DFT-PBE gives In2B2N3Sb (Amm2) (remark: doubtful) an average volume per atom of 22.2 Å^3/atom. PET-OMat-S (machine-learned potential) gives Ni5S8 (C2/m) an average volume per atom of 15.3 Å^3/atom.